Calculated properties

Compound; Case; Theory; Result
the reactant complex of the gas-phase ligand exchange PtF6 + Al(CH3)3 → Pt(CH3)F5 + Al(CH3)2F; triplet; ωB97X-D3(BJ); "interatomic distance R(Pt-F) for the bond cleaved during the reaction 2.16 Å; Mayer bond index of the Pt-F bond that the reaction cleaves 0.24; interatomic distance R(Al-C) for the bond cleaved during the reaction 2.43 Å; Mayer bond index of the Al-C bond that the reaction cleaves 0.51; d(Pt–C) for the bond formed by the reaction 3.85 Å; Mayer bond order for the platinum–carbon bond established in the course of the reaction 0.00"
reactant complex (RC) for the ligand-exchange reaction PtF₆ + AlH(CH₃)₂ → PtHF₅ + Al(CH₃)₂F in the gas phase; total spin 1; ωB97X-D3(BJ); "interatomic distance R(Pt-F) for the bond cleaved during the reaction 2.08 Å; Mayer bond index of the Pt-F bond that the reaction cleaves 0.31; interatomic distance R(Al-H) for the bond cleaved during the reaction 1.60 Å; Mayer bond index of the Al-H bond that the reaction cleaves 0.83; d(Pt–H) for the bond formed by the reaction 4.10 Å; Mayer bond order for the platinum–hydrogen bond established in the course of the reaction 0.00"